First-principles data

formula & system & method & remark & core-level Sn 3d binding-energy shift (relative to Sn on Ge's site at charge 0) [eV] & initial-state part of the Sn 3d shift (relative to Sn on Ge's site at charge 0) [eV] & final-state (screening) part of the Sn 3d shift (relative to Sn on Ge's site at charge 0) [eV] \\
\hline
Ge & As$_\text{Ge}$-Sn$_\text{Ge}$ associate, at the measured lattice, charge +1, atom: Sn with 3 Ge at 2.58 to 2.59 Å and 1 As at 2.63 Å, part of the defect & r2SCAN ΔSCF & such values missed their lab check, which had only other elements; one k-point can split like atoms by about 0.3 eV & 0.53 & 0.52 & 0.01 \\